Computed values

RPBE predicts that YMgZn [P-62m] (remark: −2.61 eV on another face) has an adsorption energy of atomic nitrogen at the GGA-RPBE level of -1.67 eV. RPBE predicts that the (100) surface of Fe13Ga3 [Pm-3m] has an adsorption energy of atomic nitrogen at the GGA-RPBE level of -0.96 eV. RPBE gives the Ni3 Np2 P4(103) surface [P-4m2, No. 115] an adsorption energy of atomic nitrogen at the GGA-RPBE level of -0.67 eV. RPBE gives the Al2 Ba1 Si2(001) surface [Pnma, No. 62] an adsorption energy of atomic nitrogen at the GGA-RPBE level of -0.73 eV. RPBE gives the B1 Dy1 Ru2(101) surface [Pnma, No. 62] an adsorption energy of atomic nitrogen at the GGA-RPBE level of -1.42 eV. RPBE predicts that the (0001) surface of Mn2Al5 [P63/mmc] has an adsorption energy of atomic nitrogen at the GGA-RPBE level of -0.90 eV. RPBE gives TlNd5Se4 [I4/m] an adsorption energy of atomic nitrogen at the GGA-RPBE level of -0.31 eV. RPBE predicts that N5 Sc4 Ti1 [I4/mmm, No. 139] has an adsorption energy of atomic nitrogen at the GGA-RPBE level of 0.98 eV. RPBE predicts that the N1 V2 Zr1(001) surface [P4/nmm, No. 129] has an adsorption energy of atomic nitrogen at the GGA-RPBE level of 1.36 eV. RPBE gives the (210) surface of HfCrSi [Pnma] an adsorption energy of atomic nitrogen at the GGA-RPBE level of -1.75 eV. RPBE predicts that the Al3 Fe4(01-3) surface [P1, No. 1] has an adsorption energy of atomic nitrogen at the GGA-RPBE level of -0.90 eV. RPBE predicts that the Hf3 N4 Y1(0001) surface [P63/mmc, No. 194] has an adsorption energy of atomic nitrogen at the GGA-RPBE level of -0.44 eV.